Cs2AuH5 [I4mm], -2% biaxial strain in the (001) plane | optB88-vdW | mh* (harmonic average over directions) 1.077 m_0 | strain energy 1.134 meV per atom | mean biaxial stress (tension positive) -0.420 GPa
rhombohedral ordered Mg0.25Cd0.75Se [R3m] | DFT-PBEsol | mh* (harmonic average over directions) 0.220 m_0
tetragonal AlInCaSe4 [I-4] | OFR2 (remark: doubtful: it relaxed to a cell whose proportions differ from the given one's by over 8%) | mh* (harmonic average over directions) 1.198 m_0
monoclinic ordered Ga0.25Al0.75P0.5Sb0.5 [Cm], biaxially strained by +1% in the (001) plane | DFT-PBEsol (remark: doubtful: the gap is so narrow that the bands may be inverted) | mh* (harmonic average over directions) 0.183 m_0
cubic CSe2 [Pa-3] | DFT (LDA) | mh* (harmonic average over directions) 0.860 m_0
orthorhombic MgLi2Cl4 [Cmmm] | AM05 (remark: doubtful) | mh* (harmonic average over directions) 1.596 m_0
SrBi2O4 [C2/m], -3% biaxial strain in the (100) plane, other dimensions held | rev-vdW-DF2 (remark: doubtful) | mh* (harmonic average over directions) 1.495 m_0
rhombohedral TiZnF6 [R-3] | DFT (r2SCAN) (remark: doubtful) | mh* (harmonic average over directions) 2.051 m_0
monoclinic La2SiO5 [C2/c], biaxially strained by -3% in the (001) plane | HSE12s (remark: doubtful) | mh* (harmonic average over directions) 2.569 m_0
orthorhombic GeH3Cl [Cmc21], biaxially strained by +1% in the (001) plane | HLE17 (remark: doubtful) | mh* (harmonic average over directions) 2.232 m_0
tetragonal AlScK2F4Cl4 [I4/mmm] | DFT (r2SCAN) | mh* (harmonic average over directions) 1.664 m_0
hexagonal CuCNS [P63mc], -1.5% strain applied along the [11-20] axis | DFT (r2SCAN) | mh* (harmonic average over directions) 0.835 m_0 | strain energy 0.465 meV per atom | applied uniaxial stress (σ > 0 for tension) -0.540 GPa
rhombohedral Ga6InP7 [R3] | DFT (r2SCAN) | mh* (harmonic average over directions) 0.222 m_0
mixed-valence perovskite AuCsBr3, biaxially strained by -2.4% in the (001) plane | revTPSS | mh* (harmonic average over directions) 0.134 m_0 | strain energy 5.606 meV per atom | mean biaxial stress (tension positive) -1.140 GPa
tetragonal ReLaNa2N4 [I-4] | DFT-PBEsol | mh* (harmonic average over directions) 2.248 m_0
C8H8OS2 [P-1], +1.5% biaxial strain in the (001) plane, other dimensions held | DFT (LDA) | mh* (harmonic average over directions) 4.208 m_0
monoclinic ordered Ba0.25Ca0.75O3 [C2] | DFT-PBEsol | mh* (harmonic average over directions) 2.471 m_0 | median ħω of optical transitions 9.657 eV
tetragonal GaCd2LiS4 [I-4], biaxially strained by +3% in the (001) plane | PBEsol+D3(BJ) | mh* (harmonic average over directions) 0.484 m_0
monoclinic WMg3N4 [C2/m], biaxially strained by +1% in the (001) plane | DFT (r2SCAN) | mh* (harmonic average over directions) 0.823 m_0 | strain energy 0.859 meV per atom | mean biaxial stress (tension positive) 1.288 GPa
rhombohedral AlNaS2 [R-3m] | WC (remark: doubtful) | mh* (harmonic average over directions) 0.745 m_0
triclinic C4H8N2O2Se [P-1], +3% strain applied along the [010] axis | HSE06+D3 (remark: doubtful: two programs disagree under rVV10) | mh* (harmonic average over directions) 4.498 m_0
InBNP [C2/m] | r2SCAN+rVV10 | mh* (harmonic average over directions) 0.417 m_0 | Hill-averaged shear modulus GH 39.94 GPa | Young's modulus E in the Hill approximation 106.2 GPa | Voigt-Reuss-Hill Poisson ratio ν_VRH 0.329
trigonal Zn2PbSe2Te [P3m1] | DFT-PBEsol (remark: doubtful: the gap is so narrow that the bands may be inverted) | mh* (harmonic average over directions) 0.428 m_0
trigonal Se [P3121], +4.5% uniaxial strain along [11-20] | r2SCAN+D3(BJ) | mh* (harmonic average over directions) 0.417 m_0 | strain energy 1.340 meV per atom | applied uniaxial stress (σ > 0 for tension) 0.360 GPa; vs experimental value: unstrained Se (trigonal, P3121): hole mass 1.4 m_e (density-of-states)